{"formula": "Nb3Ni5Sb5", "sg": "P1, No. 1", "case": "Mn-for-Nb substitution (site 1 of 2), 1 in 6", "xc": "DFT (PBEsol)", "calculated E_gap (HOMO-LUMO) [eV]": 0.000}
{"formula": "TiS3", "sg": "P21/m", "case": "Al substituting for Ti, 1 in 8", "xc": "DD-r2SCANH", "calculated E_gap (HOMO-LUMO) [eV]": 0.000}
{"formula": "4H-ZnS", "case": "Sb-for-S substitution (site 2 of 2), 1 in 16", "xc": "DD-r2SCANH", "calculated E_gap (HOMO-LUMO) [eV]": 0.000}
{"formula": "beta-HgB4O7", "case": "Al-for-B substitution (site 2 of 2), 1 in 16", "xc": "HSE12s", "calculated E_gap (HOMO-LUMO) [eV]": 3.781}
{"formula": "Pb4Sn2S3Se3", "sg": "Pmm2, No. 25", "case": "Ga-for-Sn substitution (next to 4 S and 2 Se), 1 in 4", "xc": "DFT-LDA", "calculated E_gap (HOMO-LUMO) [eV]": 0.000}
{"formula": "monoclinic AlNbO4", "sg": "C2/m", "case": "Ir substituting for Nb, 25% Ir", "xc": "r2SCAN meta-GGA", "calculated E_gap (HOMO-LUMO) [eV]": 0.790}
{"formula": "tetragonal perovskite SrHfO3", "case": "C-for-O substitution (6-fold site), 1 in 18", "xc": "HSE06 hybrid DFT", "calculated E_gap (HOMO-LUMO) [eV]": 1.818, "total magnetization of the cell [Bohr magnetons]": 2, "maximum local spin moment [Bohr magnetons]": 1.145}
{"formula": "orthorhombic CaHfO3", "sg": "Pnma, No. 62", "case": "N-for-O substitution (next to 2 Ca and 2 Hf), 1 in 24", "xc": "HISS", "calculated E_gap (HOMO-LUMO) [eV]": 3.492, "total magnetization of the cell [Bohr magnetons]": 1, "maximum local spin moment [Bohr magnetons]": 0.732}
{"formula": "stannite Cu2HgSiTe4", "case": "Sn-for-Cu substitution, 1 in 8", "xc": "r2SCAN+rVV10", "calculated E_gap (HOMO-LUMO) [eV]": 0.000}
{"formula": "NaMnO4", "sg": "P21/c, No. 14", "case": "neutral Na monovacancy, 24-atom cell", "xc": "B3LYP", "calculated E_gap (HOMO-LUMO) [eV]": 1.655, "total magnetization of the cell [Bohr magnetons]": 1, "maximum local spin moment [Bohr magnetons]": 0.385}
{"formula": "Rb2AuCl", "sg": "R-3m, No. 166", "case": "neutral Cl monovacancy, 28-atom cell", "xc": "PBEsol+D3(BJ)", "calculated E_gap (HOMO-LUMO) [eV]": 0.000}
{"formula": "In5Ga3Sb8", "sg": "P1, No. 1", "case": "neutral Ga-on-In antisite (site 4 of 5), 32-atom cell", "xc": "HSE06 hybrid DFT", "calculated E_gap (HOMO-LUMO) [eV]": 0.170}
{"formula": "Ge7C", "sg": "Imm2", "case": "neutral Ge vacancy (site 1 of 7), 32-atom cell", "xc": "GFN1-xTB (tight binding)", "calculated E_gap (HOMO-LUMO) [eV]": 0.000}
{"formula": "Ga4NP2As", "sg": "Pmm2", "case": "Si substituting for As, 1 in 4", "xc": "DFT (PBEsol)", "calculated E_gap (HOMO-LUMO) [eV]": 0.000}
{"formula": "InGa5As3Sb3", "sg": "Pm, No. 6", "case": "Hg-for-Ga substitution (site 5 of 5), 1 in 10", "xc": "rev-vdW-DF2", "calculated E_gap (HOMO-LUMO) [eV]": 0.000}
{"formula": "HgZnSTe", "sg": "P-4m2, No. 115", "case": "As-for-Te substitution (next to 4 Hg), 1 in 8", "xc": "HSE06 hybrid DFT", "calculated E_gap (HOMO-LUMO) [eV]": 0.000, "maximum local spin moment [Bohr magnetons]": 0.245}